Simulation summary

With MS2, we obtain for Al5RhTi2 (space group Cmmm) (remark: doubtful: it includes the strain energy of another functional's geometry) a formation energy of -0.57 eV/atom.
With r2SCAN, we obtain for CoLi7 (space group I4/mmm) a lowest optical phonon at the zone centre (negative if imaginary) of 124.6 cm⁻¹.
With PET-MAD-S 1.6 (machine-learned potential), we obtain for GaZnZr2Sc4C2 (space group I4/mmm) a shear modulus (Hill average) of 88.79 GPa, a Young's modulus (Hill average) of 213.8 GPa, a highest zone-centre vibration of the computed cell of 578.5 cm⁻¹, a Poisson's ratio (Hill average) of 0.204, a longitudinal speed of sound in a polycrystal of 7.008 km/s and a transverse speed of sound in a polycrystal of 4.274 km/s.
With r2SCAN, we obtain for Sr3BaSbBr5 (space group Imm2) (-1.6% isotropic strain within the (010) plane) an energy relative to the unstrained cell of 3.274 meV/atom and a mean in-plane stress, positive in tension of -0.886 GPa.
Calculations on TlLaSSe (space group R3m) with PBEsol yield a volume of 29.4 Å³/atom.
Calculations on NiTa2Si2 (space group Immm) with RPA@r2SCAN yield a formation energy of -0.61 eV/atom.
With RPA@r2SCAN, we obtain for AlP (space group P-6m2) an energy relative to the zinc blende structure of 627.7 meV/atom.
Calculations on Zn2ScHf (space group Fm-3m) (in the HfTiZn2 lattice) with rSCAN yield a density of states within about 0.2 eV of the Fermi level of 0.794 states/eV per atom and a mean Fermi velocity of 2.719 10⁵ m/s.
With r2SCAN, we obtain for CaZnAsN (space group P4/nmm) (on the lattice of CaNiAsN) a density of states within about 0.2 eV of the Fermi level of 0.167 states/eV per atom.
With PBEsol, we obtain for Ga3ScN3As (space group P3m1) (remark: without LO-TO splitting) a highest zone-center phonon frequency of 605 cm-1.
Calculations on Al3RhRu2 (space group Cmmm) with HISS+SOC yield a density of states within about 0.2 eV of the Fermi level of 0.248 states/eV per atom.
With HSE06, we obtain for GaAlB3N5 (space group R3m) a lattice constant a of 2.796 Å, a lattice constant c of 34.47 Å, a density of 4.250 g/cm³, a mean distance to the nearest neighbour of 1.619 Å, a shortest distance from B to its first shell of neighbours of 1.502 Å and a longest distance from B to its first shell of neighbours of 1.696 Å.
With PET-OMAD-S (machine-learned potential), we obtain for Cu4Hg (space group I4/m) a shear modulus (Hill average) of 34.66 GPa, a Young's modulus (Hill average) of 95.97 GPa, an elastic constant C11 of 179.7 GPa, an elastic constant C12 of 104.4 GPa, an elastic constant C13 of 130.0 GPa and an elastic constant C33 of 158.3 GPa.
With r2SCAN+D3(BJ)-ATM, we obtain for CaSr2BaSe2S2 (space group P2/m) a static dielectric constant of 13.6.
With r2SCAN, we obtain for MgSrBaSb2 (space group Cmc21) a lowest optical phonon at the zone centre (negative if imaginary) of 55.92 cm⁻¹.
With PBEsol, we obtain for WNbSi (space group Pnma) a formation energy of -0.46 eV/atom.